Calculated properties

Calculations on RbK2ScCl6 [R-3] (+1.5% uniaxial strain along [11-20]) with DFT-PBEsol yield a strain energy Es of 0.400 meV per atom and a σ_uniaxial (tensile > 0) of 0.277 GPa.

With DFT-r2SCAN, we obtain for Sr₂HfS₄ [No. 55] (-1% [010] uniaxial strain) a strain energy Es of 0.392 meV per atom and a σ_uniaxial (tensile > 0) of -0.517 GPa.

With DFT-r2SCAN, we obtain for MgCu₂SiS₄ [No. 121] ((001) in-plane biaxial strain of +0.75%) a strain energy Es of 0.642 meV per atom and a mean in-plane normal stress in the tension-positive convention of 0.733 GPa.

Calculations on rock-salt cadmium(II) oxide ((110) in-plane biaxial strain of -2.25%) with DFT-r2SCAN yield a strain energy Es of 9.025 meV per atom, a mean in-plane normal stress in the tension-positive convention of -4.978 GPa and a near-Fermi-level density of states (DOS, window half-width ≈ 0.2 eV) of 0.035 states/eV per atom.

Calculations on L12 Mn₃Ge [No. 221] ((001) in-plane biaxial strain of -2%) with LAK (remark: doubtful) yield a strain energy Es of 2.520 meV per atom and a mean in-plane normal stress in the tension-positive convention of -1.536 GPa.

With rVV10, we obtain for Bi4Sb2S3 [P-3m1] (+2.25% biaxial strain in the (0001) plane, other dimensions held) a strain energy Es of 10.54 meV per atom and a mean in-plane normal stress in the tension-positive convention of 2.387 GPa.

Calculations on SrCu₂SiS₄ [No. 121] ((001) in-plane biaxial strain of +1.2%) with r2SCAN+D3(BJ)-ATM yield a strain energy Es of 1.556 meV per atom and a mean in-plane normal stress in the tension-positive convention of 1.095 GPa.

Calculations on Hg₂GeSiAs₄ [No. 82] ([001] axis strained by +2%, remaining dimensions unchanged) with DFT-PBEsol yield a strain energy Es of 2.548 meV per atom and a σ_uniaxial (tensile > 0) of 1.653 GPa.